Calculated properties

LaNi2In (space group Pmma), r2SCAN structure, axes b < a < c; r²SCAN + SOC; ρλ along the a axis at constant λ 17.5 ×10⁻¹⁶ Ω m²; resistivity–mean free path product for transport along b, constant-λ approximation 15.7 ×10⁻¹⁶ Ω m²; c-axis ρ₀λ figure of merit in the constant-mean-free-path approximation 21.4 ×10⁻¹⁶ Ω m²; resistivity times electron mean free path (same λ for all states, from the directional mean of the conductivity) 17.9 ×10⁻¹⁶ Ω m²
NiAs-type PtBi (space group No. 194); r²SCAN + SOC (remark: not checked against measurements); ρλ along the a axis at constant λ 9.86 ×10⁻¹⁶ Ω m²; c-axis ρ₀λ figure of merit in the constant-mean-free-path approximation 13.7 ×10⁻¹⁶ Ω m²; directionally averaged resistivity–mean free path product, constant-λ approximation 10.9 ×10⁻¹⁶ Ω m²
rock salt InTe, r2SCAN-relaxed structure; LAK (remark: without dispersion, so weakly bound layers or chains may lie too far apart); ρ₀ × λ, isotropic constant electron mean free path 12.3 ×10⁻¹⁶ Ω m²
Mg2Tl (space group P-62m), r2SCAN structure; LAK; ρλ along the a axis at constant λ 17.5 ×10⁻¹⁶ Ω m²; c-axis ρ₀λ figure of merit in the constant-mean-free-path approximation 11.5 ×10⁻¹⁶ Ω m²; resistivity times electron mean free path (same λ for all states, from the directional mean of the conductivity) 14.9 ×10⁻¹⁶ Ω m²
Ba3Al2Ge2 (space group Immm), r2SCAN structure, axes a < b < c; HSE06 hybrid DFT; ρλ along the a axis at constant λ 25.8 ×10⁻¹⁶ Ω m²; resistivity–mean free path product for transport along b, constant-λ approximation 42.1 ×10⁻¹⁶ Ω m²; c-axis ρ₀λ figure of merit in the constant-mean-free-path approximation 477 ×10⁻¹⁶ Ω m²; resistivity times electron mean free path (same λ for all states, from the directional mean of the conductivity) 46.4 ×10⁻¹⁶ Ω m²
ZrBe<sub>5</sub> (space group No. 191), r2SCAN-relaxed structure; r2SCAN meta-GGA; ρλ along the a axis at constant λ 19.1 ×10⁻¹⁶ Ω m²; c-axis ρ₀λ figure of merit in the constant-mean-free-path approximation 20.3 ×10⁻¹⁶ Ω m²; resistivity times electron mean free path (same λ for all states, from the directional mean of the conductivity) 19.5 ×10⁻¹⁶ Ω m²
LiRuSn<sub>4</sub> (space group No. 140), r2SCAN-relaxed structure; r²SCAN + SOC; ρλ along the a axis at constant λ 30.3 ×10⁻¹⁶ Ω m²; c-axis ρ₀λ figure of merit in the constant-mean-free-path approximation 13.5 ×10⁻¹⁶ Ω m²; resistivity times electron mean free path (same λ for all states, from the directional mean of the conductivity) 21.4 ×10⁻¹⁶ Ω m²
ScCu<sub>2</sub>Si<sub>2</sub> (space group No. 139); RPBE (remark: not checked against measurements); ρλ along the a axis at constant λ 18.8 ×10⁻¹⁶ Ω m²; c-axis ρ₀λ figure of merit in the constant-mean-free-path approximation 19.1 ×10⁻¹⁶ Ω m²; directionally averaged resistivity–mean free path product, constant-λ approximation 18.9 ×10⁻¹⁶ Ω m²